Computed values

SevenNet-0 (machine-learned potential) predicts that PtCu₂Al₃ in P4/mmm (remark: without LO-TO splitting) has a highest zone-center phonon frequency of 372 cm⁻¹.

PBEsol predicts that Hf₃Pt₂NiSi₃ in Imm2 has a formation energy of -0.97 eV per atom.